Calculated properties

| compound | symmetry | case | theory | remark | result |
|---|---|---|---|---|---|
| Ta2AlC MAX phase | P63/mmc, no. 194 | (11-20) surface, 4.6 Å thin film | DFT-HSE06 | - | E_vac − EF 3.88 eV |
| ZrTiTa2Si8 | C2 | - | SG4 | - | D(E) averaged from about 0.4 eV below to about 0.4 eV above EF 0.422 states/eV per atom |
| InAl3P4 | Pc | Pb substituting for In, 1 in 4 | DFT-r2SCAN | - | calculated largest eigenvalue gap in the neighborhood of the Fermi level 0.832 eV; calculated energy gap between occupied and unoccupied states 0.000 eV |
| In4Ga3N7 (indium gallium nitride) | Cm, no. 8 | - | DFT-PBEsol | - | calculated energy gap between occupied and unoccupied states 0.000 eV |
| BaSrScTiO6 | F-43m, no. 216 | - | DFT-r2SCAN | doubtful: the cell and its end members may not have kept one structure | enthalpy of mixing ΔH_mix from the Fm-3m end members Ba2ScTiO6 and Sr2ScTiO6 7.923 meV atom⁻¹ |
| K2B2S7 | P-1, no. 2 | Sr incorporated on the K sublattice, substituted fraction x = 1/8 | BLYP+D3(BJ) | - | total spin magnetic moment of the cell 1 μ_B; maximum spin magnetic moment on a single atom 0.424 μ_B |
| TiNi2Te3 (titanium nickel telluride) | P21/m, no. 11 | - | BEEF-vdW | - | cell volume per atom 23.7 Å³/atom |
| ordered K0.5Na0.5Ta0.5Nb0.5S3 | P1, no. 1 | - | DFT-r2SCAN | - | calculated bandgap 0.35 eV |